Calculated properties

1. amorphous HfO2 between TiN(001) electrodes with 5.2 more O per nm², interstitial C (in the electrode's outer plane; nearest its centre are C at 0.0 Å, N at 1.3 Å and Ti at 2.0 Å) in a stack: PBEsol on r²SCAN geometries (remark: atoms' shifts narrowly missed their lab check; one small model of the interface; the stack has a lower, rebuilt form; includes a wider rearrangement of the stack; atoms move off their sites) defect-induced initial-state Ti 2p core-level shift for one atom 3.1 Å from the defect center 0.28 eV